DFT results

We ran HSE06 on the V_N–Sc_Ga center in alpha-gallium(III) nitride (charge -1, spin 1, about Cs symmetry, nucleus: Ga with 4 N at 1.92 to 1.95 Å, 5.42 Å from the atom with the most spin, mean of 2 alike) (remark: the ground state is unsure; the isotropic part lacks core polarization) and found that its ⁶⁹Ga isotropic hyperfine coupling is 36.2 MHz and its ⁶⁹Ga anisotropic hyperfine parameter b (A∥ = a + 2b) is 1.97 MHz. We ran r2SCAN on HSE06 geometries on the Ca_Ga–Al_Ga center in β-gallia (charge 0, spin 1/2, on the Ga site with 6 O at a mean 2.00 Å and the Ga site with 6 O at a mean 2.00 Å, about C1 symmetry, nucleus: Ga with 4 O at 1.83 to 1.87 Å, 4.19 Å from the atom with the most spin) (remark: the isotropic part lacks core polarization; in a test radical the isotropic part was over 25% off the all-electron value) and found that its ⁶⁹Ga isotropic hyperfine coupling is -13.4 MHz and its ⁶⁹Ga anisotropic hyperfine parameter b (A∥ = a + 2b) is 1.68 MHz.